Computed values

## low quartz (SiO₂), C_Si–Ge_Si, charge +1, spin 1/2, about C1 symmetry, nucleus: Si with 4 O at 1.60 to 1.66 Å, 1.66 Å from the atom with the most spin
PBEsol on HSE06 geometries results
remark: the isotropic part lacks core polarization
isotropic ²⁹Si hyperfine parameter A_iso: 38.7 MHz
silicon-29 dipolar hyperfine coupling constant (A∥ − A_iso)/2: -0.89 MHz

## the gas-phase dissociative electron attachment e⁻ + GeHFCl → GeHF⁻ + Cl
r²SCAN-D4//ωB97X-D3(BJ) results
remark: not checked against measurements
thermochemical onset at 0 K: 1.71 eV

## zinc-blende ZnSe, Mg_Zn defect, neutral, defect concentration 1 × 10²⁰ cm⁻³
HSE06 (partly with r²SCAN force constants) + T-matrix and Boltzmann transport results
remark: the same calculation in r2SCAN missed its lab check
average phonon-defect scattering rate at 0.5 THz due to the mass difference only: 0.0072 ns⁻¹
average phonon-defect scattering rate at 1 THz due to the mass difference only: 0.14 ns⁻¹
average phonon-defect scattering rate at 1.5 THz due to the mass difference only: 1.1 ns⁻¹
average phonon-defect scattering rate at 2 THz due to the mass difference only: 6.7 ns⁻¹
average phonon-defect scattering rate at 3 THz due to the mass difference only: 41 ns⁻¹

## a-HfO₂ slab with 6.7 surface OH per nm², dichlorobis(cyclopentadienyl)hafnium adsorbed on a full inhibitor layer of aniline (bound by aniline + OH* → C6H6N* + H2O; 4.2 per nm²), 1.19 nm² periodic slab model
ωB97M-V//r²SCAN+rVV10 results
remark: not checked against measurements; one patch of a glass that a learned potential made
energy change on adsorption of the intact molecule (negative if bound): -0.87 eV

## β-Si₃N₄(0001) with 6.0 OH/nm² and 6.0 NH/nm², tetrakis(dimethylamido)molybdenum adsorbed, 1.50 nm² periodic slab model
r²SCAN+rVV10 results
remark: not checked against measurements; the slab has a lower form
energy change on adsorption of the intact molecule (negative if bound): -0.90 eV

## a single Cu adatom on two layers of pseudomorphic Ir on Ru(0001)
RPBE results
remark: not checked against measurements; the added element's arrangement is assumed
adatom migration barrier for hopping in the most favourable direction: 0.133 eV

## a-InGaZnO₄ at a low density of 5.53 g/cm³, O atom (neighbours Ga at 1.86 Å (which has 4 O), In at 2.20 Å (6 O), In at 2.22 Å (5 O), In at 2.29 Å (5 O)), sample 1, generated by quenching, no defect introduced, smeared by 1 eV, energy axis anchored to the peak position measured for ZnO
LAK with a full core hole on r²SCAN geometries results
remark: such values missed their lab check; a learned potential made the glass
O K-edge onset energy (σ = 0.25 Mb): 531.88 eV
O K-edge XAS centroid (528–548 eV): 538.52 eV
energy position of peak 1 of 3 in the O K-edge X-ray absorption near-edge structure: 533.4 eV
O K-edge XAS peak position (peak 2 of 3): 537.5 eV
energy position of peak 3 of 3 in the O K-edge absorption spectrum: 539.8 eV

## [Co(HO₂)(H₂O)₅]⁺(aq) + HO₂⁻(aq) ⇌ [Co(HO₂)₂(H₂O)₃](aq) + 2 H₂O, ligand, in any protonation state: peroxide
PBE0-D3(BJ)/SMD//B3LYP-D4 with 12 explicit outer waters results
remark: the same calculation in ωB97M-V/SMD missed its lab check; the method's mean absolute error on like measurements is 2.2 log units
log10 of the stability constant at 25 °C: 1.7

## β-Ga₂O₃, Oᵢ defect, charge -2, atom: Ga with 5 O at 1.84 to 2.05 Å, 2.1 Å from the defect
HSE06 ΔSCF on r²SCAN geometries results
remark: such values missed their lab check, which had only other elements
ΔEB(Ga 2p) relative to the same site in the perfect lattice: -1.06 eV
Ga 2p core-level binding energy shift relative to the average over Ga sites in the perfect crystal: -1.02 eV

## InP(001) 2×2 surface under H coverage, reaction In(CH3)3(g) + H* → In(CH3)2* + CH4(g) (exchange with a surface group; the molecule's C atom bonds to the surface group's H atom, and the rest of the molecule stays on the surface) at a surface P atom, one hydrogen atom per dimer, 1.39 nm² surface cell
HSE06-D3(BJ)//r²SCAN+rVV10 results
remark: not checked against measurements; includes a rearrangement after desorption
desorption energy of the volatile product: -0.41 eV

## H-covered Si(111) surface, apart from the reacting sites, reaction SiHCl3(g) → SiCl3* + H* (dissociative adsorption) at two neighbouring top atoms (bare Si and bare Si), 1.15 nm² simulation cell
transition-state theory on r²SCAN+rVV10 results
remark: this method missed its lab check on barriers
log k (base 10, s⁻¹) referenced to the adsorbed state, T = 800 °C: 11.6

## La₂InGe₂ in P4/mbm, after r2SCAN structural relaxation
DFT-PBEsol results
(ρ₀λ)_a, constant mean free path: 31.3 ×10⁻¹⁶ Ω m²
(ρ₀λ)_c, constant mean free path: 15.2 ×10⁻¹⁶ Ω m²
ρ·λ (constant-MFP model, with ρ taken as 3/Tr σ): 23.2 ×10⁻¹⁶ Ω m²

## methanol/Rh(111) adsorption system with a clean substrate surface, coverage 1.01 × 10¹⁴ cm⁻², molecular state
r²SCAN+rVV10 results
shortest adsorbate–surface O–Rh distance: 2.21 Å
largest adsorption-induced change in C-O bond length: 0.022 Å
largest adsorption-induced change in O-H bond length: 0.009 Å
largest adsorption-induced change in C-H bond length: -0.004 Å

## SiIN(CH₃)₂_ads → SiN(CH₃)₂_ads + I_ads on silicon-terminated tetragonal WSi₂(112)
optB88-vdW//rev-vdW-DF2 results
remark: the same calculation in rev-vdW-DF2 missed its lab check
activation energy from the adsorbed reactant: 0.11 eV

## single Hf adatom on a free-standing pristine 1H-MoS₂ monolayer, activated state for permeation through the membrane
r²SCAN+rVV10 results
ΔE_def(sheet): 9.29 eV

## otherwise H-covered Si(001)-2×1 with rebonded SB steps, reaction SiHCl3(g) → SiHCl2* + Cl* (dissociative adsorption) at two neighbouring rebonded atoms at a step's foot (bare Ge and bare Ge), 4.73 nm² cell
transition-state theory on RPBE//r²SCAN+rVV10 results
remark: r2SCAN+rVV10 missed its lab check on barriers
base-10 logarithm of the per-site rate (s⁻¹, per free site) of barrier crossing from the gas at 1 Torr and 400 °C: -2.5
base-10 logarithm of the per-site rate (s⁻¹, per free site) of barrier crossing from the gas at 1 Torr and 600 °C: -1.6
base-10 logarithm of the per-site rate (s⁻¹, per free site) of barrier crossing from the gas at 1 Torr and 800 °C: -0.9
base-10 logarithm of the per-site rate (s⁻¹, per free site) of barrier crossing from the gas at 1 Torr and 1000 °C: -0.5

## gaseous Cu(NH3), name: amminecopper
PBE0-D3(BJ)//ωB97X-D3(BJ) results
remark: not checked against measurements; the ion is at best metastable
adiabatic electron affinity EA_ad: 0.35 eV
anion vertical detachment energy: 0.38 eV

## formation of Ir(1,5-COD)* and cyclo[C(CHCH₃)CHCHCHCH]* from Ir(cyclo[C(CHCH₃)CHCHCHCH])(1,5-COD)* on Ir(211), cod: 1,5-cyclooctadiene
RPBE//rev-vdW-DF2 results
remark: the barrier may be far too high, as the path may not begin at the reactant's lowest pose
activation energy from the adsorbed reactant: 0.77 eV

## Hf₀.₅Zr₀.₅O₂:Y (Pca2₁, 6.25% cation-site substitution, 1.56% of O sites vacant for charge balance), film orientation (111), biaxial strain +2%, one Hf₁₅Zr₁₅Y₂O₆₃ SQS, switching path: uniform, via Pbcm, oxygen through the cation planes
DFT (LDA) results
remark: not checked against measurements
energy barrier to polarisation reversal, ΔEb: 161.4 meV per formula unit
reaction energy of polarization switching, E_final − E_initial, without dopant rearrangement: -3.5 meV per formula unit
ferroelectric polarization Ps along c, half of the total reversal 2P_s: 69.5 μC/cm²

## Se interstitial embedded within the layer of free-standing single-layer Janus 2H-WSSe
rev-vdW-DF2 results
remark: the same atoms are lower as another defect; such values missed their lab check
(+2/+1) defect level above the top of the valence band: -0.33 eV
(+2/+1) defect level below the bottom of the conduction band: 2.08 eV
ε(+2/+1) vs. vacuum: -5.97 eV
(+1/0) defect level above the top of the valence band: 0.13 eV
(+1/0) defect level below the bottom of the conduction band: 1.61 eV
ε(+1/0) vs. vacuum: -5.51 eV

## loss of one F atom from adsorbed AlF₃ to the Al/Co-terminated CoAl(110) surface, leaving AlF₂* and F*
rev-vdW-DF2 results
Al-F bond length in the transition state (breaking bond): 2.61 Å
ν‡ (magnitude of the imaginary frequency, fixed slab): 136 cm⁻¹
Bader charge on the adsorbate in the transition state (net): -0.53 e
ZPE correction to Ea,fwd: -0.02 eV

## intermediate of the gas-phase reaction Hf(CH3O)3Cp + Si(NH2)4 → Hf(CH3O)3(NH2) + Si(NH2)3(cyclo[CHCHCHCHCH]), singlet, with both the old and the new bonds; second reactant: a molecular model of an amino group; surface modeled: silicon nitride
PBE0-D3(BJ)//ωB97X-D3(BJ) results
remark: not checked against measurements
enthalpy at 298 K with respect to the infinitely separated reactants: 59.4 kJ mol⁻¹

## fcc Cu(111) substrate with a thin melt-and-quench SiOCH coating, layer areal density 62 atoms/nm², average of 2 samples, 89 Å² in-plane cell
PBEsol + Boltzmann transport results
remark: the same calculation in r2SCAN missed its lab check; a learned potential made the layer
surface diffuseness 1 − p (0 = fully specular): 0.965
slope of film resistivity versus inverse thickness per surface, thick-film limit: 11.15 μΩ cm nm

## surface reaction BH₂N(C(CH₃)(NCH₃))(CH₃)(ads) → BHN(C(CH₃)(NCH₃))(CH₃)(ads) + H(ads) on Cu(111)
harmonic transition-state theory on r²SCAN+rVV10//rev-vdW-DF2 results
remark: the same calculation in rev-vdW-DF2 missed its lab check on barriers
log10 of the forward rate coefficient in s⁻¹ at 200 °C: 6.6
log10 of the forward rate coefficient in s⁻¹ at 300 °C: 7.8
log10 of the forward rate coefficient in s⁻¹ at 400 °C: 8.7
log10 of the reverse rate coefficient in s⁻¹ per surface site at 300 °C, for unit coverages of the reacting species: 10.8
log10 of the reaction probability per gas-surface collision at 300 °C: 0.0